Calculated properties

When Cu2GaInPt4 in I4/mmm is calculated with rev-vdW-DF2, the volume is 14.9 Å³ per atom.
We ran PET-MAD-S 1.6 (machine-learned potential) on Co3Ir2Si5 in C2/m ([100] axis strained uniaxially by -0.8%) and found that its volume is 11.9 Å³ per atom.
When ordered Sn0.8Ge0.2Te in I4/mmm ([001] axis strained uniaxially by -1.5%) is calculated with r²SCAN, the volume is 30.8 Å³ per atom.
When NbSe4Y in C2/c (biaxially strained by +0.75% in the (100) plane) is calculated with r²SCAN, the volume is 25.1 Å³ per atom.